Computed values

Task: estimate the DFT-PBEsol result for the band of the symmetric N-H stretch of weakly hydrogen-bonded NH2 bonded to Al (3 modes per cell) at the reacting site before the step N-H* + Hf(NEtMe)4 → N-Hf(NEtMe)3* + HNEtMe on (10-10) face of AlN whose topmost Al atoms each carry one NH<sub>2</sub> and whose topmost N atoms each carry one H (in-plane cell area of 0.9 nm²) (remark: not checked against measurements; rough, from few k-points).
Answer: in-plane IR intensity per cell (x + y) 610 km/mol

Task: estimate the r2SCAN+rVV10 result for Zn and Hf co-doped wurtzite Al<sub>0.75</sub>Sc<sub>0.25</sub>N (4.17% and 4.17% of cation sites, respectively) (zero external stress, random alloy modelled by one Al<sub>32</sub>Sc<sub>12</sub>Hf<sub>2</sub>Zn<sub>2</sub>N<sub>48</sub> SQS, no domain walls).
Answer: piezoelectric tensor component e33 at fixed internal coordinates -0.53 C/m2, e33^int 2.87 C/m2 and C33 (clamped-ion) 379 GPa

Task: estimate the optB88-vdW//r2SCAN+rVV10 result for Mo(CO)6 adsorbed on a full inhibitor layer of methanesulfonic acid (bound by MeSO3H → CH3SO3* + ½ H2; 5.9 per nm²), less one molecule per cell, on bare molybdenum(110) (A = 1.54 nm² per cell) (remark: not checked against measurements; the reference layer relaxed to a lower form).
Answer: adsorption energy of the intact molecule, negative when bound -0.60 eV

Task: estimate the harmonic transition-state theory on RPBE//rev-vdW-DF2 result for CHCHCHCHCC* + O* → CCHCHCHCC* + OH* on Cu(111).
Answer: base-10 logarithm of the per-site forward rate constant in s⁻¹ at 200 °C and unit coverages 5.6, base-10 logarithm of the per-site forward rate constant in s⁻¹ at 300 °C and unit coverages 7.0, base-10 logarithm of the per-site forward rate constant in s⁻¹ at 400 °C and unit coverages 7.9 and log10 of the reverse reaction rate per site in s⁻¹ at unit coverages and 300 °C 2.5

Task: estimate the harmonic transition-state theory on RPBE//rev-vdW-DF2 result for the reaction TiCpCl3* → Ti(cyclo[CCHCHCHCH])Cl3* + H* on Al-terminated Al3Ti(110).
Answer: log10 k<sub>fwd</sub> (s⁻¹) at 200 °C -3.6, log10 k<sub>fwd</sub> (s⁻¹) at 300 °C -0.8, log10 k<sub>fwd</sub> (s⁻¹) at 400 °C 1.1, log10 of the reverse reaction rate per site in s⁻¹ at unit coverages and 300 °C 2.3 and log10 of the reaction probability per gas-surface collision at 300 °C -17.2

Q: What does r2SCAN+rVV10 give for wurtzite AlN with Ca on 8.33% of the cation sites and Ti on 8.33% of the cation sites ((0001) film at 0% biaxial strain, one quasi-random Al40Ca4Ti4N48 cell, single domain) (remark: this method missed its lab check)?
A: The substrate-clamped piezoelectric constant d<sub>33</sub>,f in the out-of-plane direction is 5.62 pm/V.

Q: What does DD-r2SCAN give for iron in an interstitial position in α-quartz silica (P3<sub>2</sub>21) (spin-polarized, total moment 4 μB at charge state +2 and 3 μB at charge state +1)?
A: The ΔQ (+2/+1) is 7.34 amu^½ Å and the max. atomic displacement, +2/+1 is 0.78 angstrom.

Task: estimate the PBEsol on r2SCAN geometries result for the T2-type planar fault (I3) lying on (0001) in hexagonal ruthenium (P6<sub>3</sub>/mmc) (remark: not checked against measurements).
Answer: planar fault energy 807 mJ/m²

Task: estimate the DFT-r2SCAN result for interstitial As in Si2ON2 (Cmc21) (remark: the spin is unsure; a lower state may be missing).
Answer: number of unpaired electrons in the +3 charge state 0.0, number of unpaired electrons in the +2 charge state 1, number of unpaired electrons in the +1 charge state 0.0, number of unpaired electrons in the 0 charge state 1, number of unpaired electrons in the -1 charge state 0.0 and number of unpaired electrons in the -3 charge state 0.0

Task: estimate the r2SCAN+rVV10 result for Pca2₁ Hf<sub>0.5</sub>Zr<sub>0.5</sub>O<sub>2</sub> with 6.25% Er on cation sites, compensated by vacancies on 1.56% of O sites ((111) film, 0% biaxial strain, Hf<sub>15</sub>Zr<sub>15</sub>Er<sub>2</sub>O<sub>63</sub> SQS cell, single domain, axis 1 = long axis, axis 3 ∥ P (fluorite reference)) (remark: not checked against measurements).
Answer: substrate-clamped piezoelectric constant d<sub>33</sub>,f in the out-of-plane direction -1.93 pm/V

Task: estimate the ωB97M-V/SMD//B3LYP-D4 with 12 explicit outer waters plus a DLPNO-CCSD(T) correction found without them result for the aqueous equilibrium [Cd(H2O)7]²⁺ + SO4²⁻ ⇌ [Cd(SO4)(H2O)5] + 2 H2O (ligand, in any protonation state: sulfate) (remark: the same calculation in ωB97M-V/SMD missed its lab check; the method's mean absolute error on like measurements is 2.3 log units).
Answer: log10 of the association constant at 25 °C 5.6

Q: What does DD-PBE0 on HSE06 geometries give for the nitrogen-germanium pair (N<sub>Si</sub>–Ge<sub>Si</sub>) in diamond cubic silicon (charge 0, spin 1/2, about C3v symmetry, nucleus: Si with 4 Si at 2.35 Å, 3.77 Å from the atom with the most spin, mean of 3 alike) (remark: sensitive to the k-mesh)?
A: The spin density integrated over the atom's Voronoi cell is 0.035 electrons.

Task: estimate the r2SCAN on r2SCAN+rVV10 geometries result for one H2 molecule in a-SiOₓ (x = 1.75, Si<sub>40</sub>O<sub>70</sub> model) (one amorphous cell, at its Si7O5 ring bottleneck, nearest atom 1.91 Å from the center in the gas-free matrix, minimum penetrant–matrix distance H–O 2.19 Å) (remark: not checked against measurements; the glass is a bond-switching model).
Answer: activation energy of permeability (peak of the lowest-barrier path across the glass, gas-phase reference) 0.64 eV and E<sub>TS</sub> − E<sub>min</sub> for diffusion (TS: highest point of the easiest path through the glass, min: lowest-energy site) 0.69 eV

Q: What does PBEsol ΔSCF on r2SCAN+rVV10 geometries give for a Hf atom (in C5H6HfO; bonded to O and 5 C, and to 3 O of the surface) of the adsorbed product of the step (O)2Hf(C5H5)(NMe2)* + H2O → (O)2Hf(C5H5)(OH)* + HNMe2 (earlier: HfCp(NMe2)3 binds at O-H and loses NMe2 as HNMe2, then the grafted group loses NMe2 as HNMe2 to another O-H) on hydroxylated m-HfO<sub>2</sub>(-111) with terminal and bridging OH coverages of 2.3 and 2.3 nm⁻² (adsorbate coverage of 0.76 per nm²) (remark: its lab check passed, but had no case like this; the product may have lower forms; less sure for a transition metal in a compound)?
A: The Hf 4f7/2 relative binding energy (substrate line set to zero) is -0.13 eV.

Task: estimate the optB88-vdW//r2SCAN+rVV10 result for the reaction [S]* + Mo(C6H6)2 → [S]Mo(C6H6)* + C6H6 at a full inhibitor layer of butanethiol (bound by BuSH → C4H9* + S* + ½ H2; 2.7 per nm²) on bare tungsten(110) (A = 1.48 nm² per cell) (remark: not checked against measurements; an unconfirmed saddle).
Answer: activation barrier from the adsorbed state 2.38 eV

Q: What does dielectric-dependent range-separated hybrid r2SCAN give for Ni adatom on freestanding monolayer 1T-HfSe<sub>2</sub> (remark: such values missed their lab check)?
A: The trap level E<sub>t</sub> − E<sub>v</sub> (0/-) is 1.74 eV, the trap depth E<sub>c</sub> − E<sub>t</sub> (0/-) is 0.31 eV, the defect level ε(0/-1) with respect to the vacuum level is -4.75 eV, the trap level E<sub>t</sub> − E<sub>v</sub> (-/2-) is 2.11 eV, the trap depth E<sub>c</sub> − E<sub>t</sub> (-/2-) is -0.06 eV and the defect level ε(-1/-2) with respect to the vacuum level is -4.38 eV.

Task: estimate the r2SCAN with HSE06 band edges result for a germanium dopant on a scandium site in monoclinic Al<sub>7</sub>ScN<sub>8</sub> (Cm) (ordered alloy, at the chemical-potential limit that minimizes the defect formation energy, μ_Ge = 0 eV and μ_Sc = -3.33 eV referenced to the elements) (remark: the host itself is unstable; the chemical potentials are unsure; not checked against measurements).
Answer: formation energy at the VBM for charge state +1 -3.65 eV, formation energy at the VBM for charge state -1 6.28 eV and formation energy (E<sub>F</sub> = E<sub>g</sub>/2) -0.98 eV

Task: estimate the r2SCAN-D4//ωB97X-D3(BJ) result for the gas-phase dissociation SiMe2(NHMe) → SiMe2 + NHMe (remark: not checked against measurements).
Answer: ΔE<sub>diss</sub>(0 K) 3.26 eV

Task: estimate the DFT-r2SCAN result for NiAl (CsCl prototype), Σ3 (111)[1-10] symmetric tilt grain boundary, Zr on Ni site (Γ = 1/0.57 atoms/nm²) (remark: not checked against measurements).
Answer: Rice-Wang change in work of separation per solute atom, solute at its most stable site on either fracture surface (negative if embrittling) -1.38 eV, Δ(2γ_int), solute at its most stable site on either fracture surface -0.39 J m-2 and FS segregation energy of the solute from a substitutional site in bulk NiAl, minimum-energy site on either fracture surface (negative = bound) -2.33 eV

Task: estimate the r2SCAN+rVV10 result for Ti(OiPr)4 adsorbed on bare anatase TiO2(101) (undissociated, 0.52 molecules/nm²) (remark: at best metastable, as a reacted form is lower in r2SCAN+rVV10).
Answer: net Bader charge of the adsorbate 0.18 e and ΔE<sub>vac</sub> on adsorption -0.82 eV

Q: What does DFT-HSE06 give for model 2 of the a-SiO<sub>2</sub>/a-InGaZnO<sub>4</sub> interface with a nearby O vacancy and added F (1.8 Å into the a-SiO<sub>2</sub> from interface 2) (remark: one site in one model; not checked against measurements)?
A: The binding energy of F relative to a free F atom (positive if bound), charge state +1 before and after binding is 6.79 eV, the detachment energy of fluorine as a free atom when the Fermi level lies at the valence band edge of amorphous InGaZnO<sub>4</sub> is 3.40 eV, the energy gain on capture of a free F atom (positive if bound), Fermi level at the centre of the a-InGaZnO<sub>4</sub> gap is 4.71 eV and the binding energy of F relative to a free F atom (positive if bound), Fermi level at the CBM of amorphous InGaZnO<sub>4</sub> is 6.03 eV.

Q: What does ωB97M-V/SMD//B3LYP-D4 give for Si–N bond rupture upon HF attack on the silicon nitride model compound Si(OH)₃-NHSi(OH)₃ in aqueous media (3 extra explicit H2O, [etchant] = 1 M, associative pathway) (remark: this method missed its lab check; ωB97M-V's Si-N barriers are far below those from measured etch rates)?
A: The largest free energy barrier at 25 °C measured from the reactants or any preceding minimum is 42.0 kJ/mol, the log₁₀(k<sub>TST</sub>/s⁻¹) per bond (25 °C, [etchant] = 1 M) is 5.4 and the Eyring log(k<sub>2</sub>/M⁻¹ s⁻¹) per bond at 25 °C and infinite dilution is 5.4.

Q: What does r2SCAN+rVV10 give for a free-standing (101) slab of polar orthorhombic (Pca21) Hf<sub>0.5</sub>Zr<sub>0.5</sub>O<sub>2</sub> with 8 cation layers ([001] polar axis, Hf and Zr on alternating atomic planes, H<sub>2</sub>O adsorbed on both surfaces at 2 per 37 Å² each) (remark: not checked against measurements; it may have no barrier to the lower form; only metastable)?
A: The average bond distance in metal layer 1 counting from the positively polarised surface is 2.111 angstrom, the average bond distance in metal layer 2 counting from the positively polarised surface is 2.126 angstrom, the average bond distance in metal layer 3 counting from the positively polarised surface is 2.132 angstrom, the average bond distance in metal layer 4 counting from the positively polarised surface is 2.127 angstrom, the average bond distance in metal layer 5 counting from the positively polarised surface is 2.130 angstrom and the average bond distance in metal layer 6 counting from the positively polarised surface is 2.120 angstrom.

Task: estimate the r2SCAN on HSE06 geometries result for a manganese dopant on a silicon site in β-silicon nitride (charge -1, spin 2, about Cs symmetry, nucleus: Si with 4 N at 1.69 to 1.74 Å, 3.04 Å from the atom with the most spin).
Answer: spin density integrated over the atom's Voronoi cell 0.014 electrons